Calculated properties

crystal & space group & case & method & remark & result \\
\hline
monoclinic hafnium(IV) oxide & P2$_{1}$/c, #14 & rhenium substitutional on hafnium & hybrid DFT (HSE06) & - & zero-phonon line energy E$_{ZPL}$ for capture of a hole by the defect with charge 0 2.96 eV; lattice relaxation energy for hole capture by the 0 charge state 1.43 eV; mean energy of the phonons coupled to hole capture by a centre of charge 0 55 meV; lower bound to the Huang-Rhys S factor for hole capture at a centre in charge state 0 25.9; classical energy barrier for hole capture by multiphonon emission at charge 0 0.41 eV; PL band maximum ħω_max for radiative capture of a VBM hole in charge state 0 1.53 eV \\
a-InGaZnO$_{4}$ cooled at a rate of 3 × 10¹² K/s & - & O atom (bonded to 2 In and 1 Ga; to 3 In and 1 Ga without the defect; 3.92 Å from the defect) at interstitial H (charge -1; as a hydroxyl; nearest metals Ga at 2.4 Å, Ga at 2.4 Å, Zn at 2.5 Å, In at 3.1 Å and In at 3.2 Å) & HSE06 on r²SCAN geometries & such values missed their lab check; a learned potential made the glass; metals trap two of the electrons, and in HSE06 such forms are almost never as stable as charge +1; includes a lasting rearrangement of the glass; the sign means little, as η is near 1 & NQCC C_Q for ¹⁷O 4.65 MHz \\
an isolated pair of neutral Ni and Re atoms & - & lowest electronic state found, relative to the separate atoms & scalar-relativistic ωB97M-V & not checked against measurements; lacks spin-orbit coupling, which matters here & interaction energy at a separation of 1.6 Å 6.188 eV; interaction energy at a separation of 1.8 Å 1.348 eV; interaction energy at a separation of 2 Å -0.317 eV \\
surface-fluorinated α-Al$_{2}$O$_{3}$(0001), 10.2 F nm⁻² & - & ligand transfer F* + SiHCl(CH3)2 → Cl* + SiHF(CH3)2, which hands Cl to a top Al atom (originally bonded to 2 O and 2 F), 1.37 nm² cell & transition-state theory on ωB97M-V//r²SCAN+rVV10 & r2SCAN+rVV10 missed its lab check on barriers; the starting site has a lower form & log10 of the reaction rate per free site (s⁻¹) from the gas at 1 Torr and 150 °C 3.1; log10 of the reaction rate per free site (s⁻¹) from the gas at 1 Torr and 250 °C 2.6; log10 of the reaction rate per free site (s⁻¹) from the gas at 1 Torr and 350 °C 2.3; log10 of the surface reaction rate constant in s⁻¹ at 150 °C, from the adsorbed state 6.6; log10 of the surface reaction rate constant in s⁻¹ at 250 °C, from the adsorbed state 7.7; log10 of the surface reaction rate constant in s⁻¹ at 350 °C, from the adsorbed state 8.5 \\
fluorite AuAl2(110) with 7.8 O atoms per nm², deposited at random and annealed & - & mean of 2 samples, 153 Å² surface cell & DFT (r2SCAN) & not checked against measurements; the bare face reconstructs in this cell & fraction of reflected electrons with conserved in-plane wavevector 0.28; interband reflection probability of electrons 0.50 \\
Si2N2O & - & recoiling O atom, sinoite structure, axes c < b < a, bonded to 2 Si, 200-atom cell at 0 K, kicked about 3° off [0-10], 100° from pointing at a bonded neighbour, one trajectory after a recoil of 13.1 eV & RPBE on r²SCAN geometries & not checked against measurements & highest potential energy of any trajectory frame, referenced to the ideal crystal 10.52 eV \\
N-doped SiGe (F-43m, 8.7×10²⁰ cm⁻³, 3.7% of Ge sites substituted) & - & ordered alloy, periodic array of neutral dopants, at the undoped r2SCAN lattice, site symmetry 3m, no spin-orbit coupling & HSE06 on r²SCAN geometries & not checked against measurements; another form is close in energy, and other methods may prefer it & CBM-referenced L-valley energy of the dopant-free host 0.430 eV; doping-induced change in the conduction valley offset E$_{L}$ − E$_{c}$ 0.107 eV \\
the second intermediate in the aqueous cleavage of the Si-N bond of SiF3-NHSiH3 (a cluster model of silicon nitride) by HF with HCl & - & 3 further explicit waters, etchant at 1 mol/L, its parts already together, associative path; at this point: adduct & B3LYP-D4/C-PCM & - & distance between the central Si and the leaving N 1.926 Å \\